trigonal S<sub>2</sub>Se<sub>4</sub>Sn<sub>2</sub>Ta [P3m1, no. 156], Se<sub>S</sub><sup>0</sup> center (next to 3 Sn), pure-element reservoirs, 36-atom supercell | r2SCAN (remark: doubtful: it includes the strain energy of another functional's geometry) | E<sub>f</sub> 0.19 eV
monoclinic RuSiZr [Cc, no. 9], Ru<sub>Zr</sub><sup>0</sup> center (11-fold site), pure-element reservoirs, 36-atom supercell | r2SCAN+SOC | E<sub>f</sub> 2.22 eV
monoclinic Ge<sub>7</sub>Si<sub>2</sub>Sn<sub>3</sub> [Cm, no. 8], V<sub>Sn</sub><sup>0</sup> center (site 2 of 3), pure-element reservoirs, 36-atom supercell | MS2 (remark: doubtful: it includes the strain energy of another functional's geometry) | E<sub>f</sub> 2.56 eV
monoclinic AlBGaN<sub>3</sub> [P2<sub>1</sub>, no. 4], V<sub>Al</sub><sup>0</sup> center, pure-element reservoirs, 36-atom supercell | SevenNet-0+D3(BJ) (machine-learned potential) | E<sub>f</sub> 7.54 eV
trigonal Hf<sub>2</sub>NbSe<sub>2</sub>Te<sub>4</sub> [P3m1, no. 156], V<sub>Se</sub><sup>0</sup> center (site 1 of 2), pure-element reservoirs, 36-atom supercell | r2SCAN+D3(BJ) | E<sub>f</sub> 4.42 eV
trigonal IO<sub>6</sub>PbSc [P312, no. 149], V<sub>O</sub><sup>0</sup> center, pure-element reservoirs, 27-atom supercell | MACE-MPA-0 (machine-learned potential) | E<sub>f</sub> 1.91 eV
rhombohedral Cl<sub>6</sub>Na<sub>2</sub>SnSr [R3, no. 146], V<sub>Na</sub><sup>0</sup> center (site 1 of 2), pure-element reservoirs, 30-atom supercell | HSE06 | E<sub>f</sub> 3.64 eV
tetragonal Rb<sub>4</sub>SSe [P4/mmm, no. 123], V<sub>S</sub><sup>0</sup> center, pure-element reservoirs, 48-atom supercell | r2SCAN+rVV10 | E<sub>f</sub> 4.28 eV
monoclinic Ge<sub>4</sub>SSe<sub>3</sub> [P2<sub>1</sub>/m, no. 11], S<sub>Se</sub><sup>0</sup> center (site 2 of 3), pure-element reservoirs, 32-atom supercell | rVV10 | E<sub>f</sub> -0.32 eV
orthorhombic B<sub>2</sub>CoMn [Pmc2<sub>1</sub>, no. 26], V<sub>Mn</sub><sup>0</sup> center, pure-element reservoirs, 32-atom supercell | r2SCAN | E<sub>f</sub> 2.18 eV
hexagonal Ge<sub>2</sub>Ni<sub>3</sub>SiTi<sub>3</sub> [P-62m, no. 189], V<sub>Ge</sub><sup>0</sup> center, pure-element reservoirs, 27-atom supercell | HSE06 (remark: doubtful: it includes the strain energy of another functional's geometry) | E<sub>f</sub> 3.66 eV
tetragonal Al<sub>2</sub>LaZn<sub>2</sub> [I4/mmm, no. 139], Zn<sub>La</sub><sup>0</sup> center, pure-element reservoirs, 25-atom supercell | PBEsol | E<sub>f</sub> 3.84 eV
hexagonal LaSiZn [P6<sub>3</sub>/mmc, no. 194], V<sub>La</sub><sup>0</sup> center, pure-element reservoirs, 24-atom supercell | HSE06 (remark: doubtful: it includes the strain energy of another functional's geometry) | E<sub>f</sub> 4.28 eV
orthorhombic CCrMn<sub>2</sub> [Cmcm, no. 63], O<sub>i</sub><sup>0</sup> center, pure-element reservoirs, 24-atom supercell | r2SCAN | E<sub>f</sub> -0.10 eV
ZrTi2O6 [C2], neutral O vacancy (site 3 of 3), 36-atom cell, from the pure elements | r2SCAN (remark: doubtful: it includes the strain energy of another functional's geometry) | E<sub>f</sub> 6.29 eV
rhombohedral Pd<sub>4</sub>Rh [R-3m, no. 166], V<sub>Pd</sub><sup>0</sup> center (next to 12 Pd), Pd-rich limit, 35-atom supercell | r2SCAN+SOC (remark: doubtful: it includes the strain energy of another functional's geometry) | E<sub>f</sub> 1.27 eV